Computed values

Calculations on Ag2In2Se3S in C2 with r2SCAN+rVV10 yield a bulk elastic modulus of 36 GPa.

With r2SCAN, we obtain for Y7RhZr8N16 in P-1 a bulk elastic modulus of 214 GPa.

Calculations on TlTiSbO6 in P312 with r2SCAN yield a bulk elastic modulus of 153 GPa.

Calculations on NaInSb in P$\bar{3}$m1 with r2SCAN yield a bulk elastic modulus of 31 GPa.

Calculations on Ni$_7$Ge$_4$ in Cmcm with r2SCAN yield a bulk elastic modulus of 182 GPa.

Calculations on Sc$_3$GeSe$_2$ in C2/m with r2SCAN+rVV10 yield a bulk elastic modulus of 86 GPa.

With r2SCAN, we obtain for TeSO$_4$ in Cc a bulk elastic modulus of 25 GPa.

Calculations on hexacelsian (barium aluminum silicate) in P$\bar{3}$ with r2SCAN+rVV10 yield a bulk elastic modulus of 93 GPa.

Calculations on CaScBi in I4/mmm with r2SCAN+rVV10 yield a bulk elastic modulus of 49 GPa.

Calculations on K$_2$Zn$_5$As$_4$ in Cmcm with r2SCAN+rVV10 yield a bulk elastic modulus of 53 GPa.

With PBEsol, we obtain for Sr$_3$AlAs$_3$ in Cmce a bulk elastic modulus of 46 GPa.

Calculations on PbCd$_{12}$Zn$_3$Se$_{16}$ in I$\bar{4}$3m with r2SCAN+rVV10 yield a bulk elastic modulus of 54 GPa.

Calculations on Sr2Ag2ZrS5 in C2/m with r2SCAN yield a bulk elastic modulus of 67 GPa.

With r2SCAN+U, we obtain for BaMn3O6 in P21/c a bulk elastic modulus of 95 GPa.

Calculations on In$_2$SnBi$_2$ in C2/m with r2SCAN+rVV10 yield a bulk elastic modulus of 46 GPa.

With r2SCAN, we obtain for Ta$_2$Nb$_5$Ir in I4/mmm a bulk elastic modulus of 210 GPa.

With r2SCAN, we obtain for K$_2$AuSb in Cmcm a bulk elastic modulus of 19 GPa.

Calculations on Ti$_3$N in R$\bar{3}$c with LDA yield a bulk elastic modulus of 177 GPa.

Calculations on barium squarate in I4/mcm with r2SCAN yield a bulk elastic modulus of 53 GPa.

With r2SCAN+U, we obtain for Ni$_7$SnGe$_{12}$O$_{32}$ in Cm a bulk elastic modulus of 152 GPa.

Calculations on BaPr$_2$NiO$_5$ in Immm with r2SCAN yield a bulk elastic modulus of 129 GPa.

Calculations on La$_3$BiO$_6$ in I2$_1$3 with r2SCAN yield a bulk elastic modulus of 101 GPa.

Calculations on pyrite-type PtSb2 in Pa-3 with r2SCAN+rVV10 yield a bulk elastic modulus of 123 GPa.

Calculations on La2ZnSb4 in P-4m2 with r2SCAN+rVV10 yield a bulk elastic modulus of 63 GPa.

Calculations on Zr$_4$BN$_2$ in C2/m with r2SCAN yield a bulk elastic modulus of 171 GPa.

Calculations on HfZr3O in Pm-3m with r2SCAN+rVV10 yield a bulk elastic modulus of 138 GPa.

Calculations on Sr$_5$Fe$_5$O$_{14}$ in Pmmm with r2SCAN yield a bulk elastic modulus of 150 GPa.

With r2SCAN+rVV10, we obtain for Ba$_3$Pd$_2$Bi$_3$ in Cmcm a bulk elastic modulus of 46 GPa.

Calculations on CsMn$_4$Cl$_9$ in I4$_1$/a with r2SCAN+U+rVV10 yield a bulk elastic modulus of 23 GPa.

With r2SCAN, we obtain for La$_5$Au$_2$ in C2/c a bulk elastic modulus of 37 GPa.

With r2SCAN, we obtain for NiIr$_2$ in Immm a bulk elastic modulus of 330 GPa.

With r2SCAN+rVV10, we obtain for Na$_2$HgF$_4$ in I4$_1$/amd a bulk elastic modulus of 65 GPa.